Calculated properties

| compound | method | result |
|---|---|---|
| tin dopant replacing germanium at site 1 of atomic plane 3 (coordinated by 4 Ge) at the interface between germanium and amorphous Ti0.50Ge0.50, sample 2 | HSE06 with spin–orbit coupling | segregation energy from the bulk 0.08 eV; shift of the electron barrier -0.018 eV |
| Sn for Si in the film (site 1, with 4 Ti and 3 Ge as neighbours) at a contact of amorphous Ti0.62(Si,Ge)0.38 on Si0.5Ge0.5, sample 3 | HSE06 (VASP, unrelaxed, k points: 2, spin orbit: False) | segregation energy from the bulk 0.35 eV; shift of the electron barrier -0.007 eV |
| oxygen on V(110), after 1.4 L of O2 at 350 K | BEEF-vdW (VASP) | adsorption energy of the last O atoms -4.86 eV; mean O adsorption energy -4.90 eV |
| substitutional Sb on Si site 1 (3 Ti and 3 Si neighbors) in layer 1 of the a-Ti0.50Si0.50/Si interface (sample 11) | r²SCAN (our DFT code, unrelaxed, k points: 4, spin orbit: False) | segregation energy from the bulk -1.26 eV; shift of the electron barrier -0.04 eV |
| insertion reaction of Si(SiH3)2 with the H3Si–SiH3 σ bond | CCSD(T) at the basis limit | insertion barrier 0.62 kJ/mol; reaction energy -244.87 kJ/mol; singlet-triplet gap of the attacker 46.36 kJ/mol |
| substitutional Ga on Si site 1 (3 Ti and 3 Si neighbors) in layer 1 of the a-Ti0.50Si0.50/Si interface (sample 11) | HSE06 with spin–orbit coupling | segregation energy from the bulk -1.22 eV; shift of the electron barrier 0.025 eV |
| P substituting for Si in atomic layer 2 (site 3, coordinated by 1 Ti, 2 Ge and 2 Si) in sample 2 of an amorphous Ti0.62(Si,Ge)0.38 contact on Si0.5Ge0.5 | HSE06 with spin–orbit coupling | segregation energy from the bulk -0.75 eV; shift of the electron barrier -0.200 eV |
| O2 on Pt(111) subjected to +2% strain in the presence of 1/4 ML of O adatoms | BEEF-vdW (VASP, free layers: 2, k points: 12, layers: 4, spin orbit: True) | O2 dissociation barrier 0.37 eV; O2 dissociative adsorption energy -1.11 eV; work function before O2 arrives 6.00 eV |
| Rh Σ19(331) grain boundary co-doped with S in interstitial position 1 and O on the roomy Rh site | r²SCAN (VASP, on a learned potential's structure, cutoff ev: 450, mesh ang: 32, semicore: True) | segregation energy per defect -1.55 eV |
| amorphous Ti0.50(Si,Ge)0.50 contact to Si0.5Ge0.5 with Ge replaced by S at film site 3 (neighbouring atoms 4 Ti and 3 Si, wide sample 3) | HSE06 with spin–orbit coupling | segregation energy from the bulk -2.30 eV; shift of the electron barrier -0.047 eV |
| cobalt (0001) surface with adsorbed O from an O2 exposure of 30 × 10⁻⁶ Torr·s at 200 K | kinetic Monte Carlo on BEEF-vdW (VASP) | oxygen coverage 0.35 ML |
| oxygen adsorbed on a single atomic layer of aluminum over ruthenium on palladium (111) | r²SCAN (our DFT code, four layers) | O adsorption energy from 1/2 to 1 ML -5.24 eV |
| a-Ti0.50Si0.50/Si contact with Si-site S in the film (wide sample #10, site #8, neighbors 5 × Ti, 4 × Si) | a tunnelling model on HSE06 with spin–orbit coupling | log10 of the contact resistivity in Ω cm² -8.95 |
| antimony dopant replacing silicon at site 1 of atomic plane 3 (coordinated by 4 Si) at the interface between silicon and amorphous Ni0.50Si0.50, sample 3 | r²SCAN (VASP, unrelaxed, k points: 8, spin orbit: False) | segregation energy from the bulk -0.52 eV; shift of the electron barrier -0.869 eV |
| substitutional B on Si site 3 (4 Ti and 2 Si neighbors) in layer 1 of the a-Ti0.50Si0.50/Si interface (sample 7) | r²SCAN (VASP, unrelaxed, k points: 2) | segregation energy from the bulk -0.52 eV; shift of the electron barrier 0.08 eV |
| sample 18 of the a-Ti0.50(Si,Ge)0.50/Si0.5Ge0.5 contact stack with B in place of Si in the amorphous layer (site 1, coordination shell of 1 Ti, 3 Ge and 1 Si) | r2SCAN | volume added by the dopant -11.0 Å³; energy left once the dopant is taken out 0.00059 eV; volume change left once the dopant is taken out, in size 0.13 Å³ |